We ran HSE06 hybrid DFT on monoclinic FeCo4Ni8(100) (#12) (7.8 Å thick film) (remark: doubtful: it includes the strain energy of another functional's geometry) and found that its surface energy σ is 1.99 J m⁻².